| Formula | Symmetry | Method | Result |
|---|---|---|---|
| orthorhombic AlCoLa | #62 | r2SCAN | shear modulus 25 GPa; Young's modulus 64 GPa |
| B2 NiMn | - | r2SCAN | bulk modulus 152 GPa |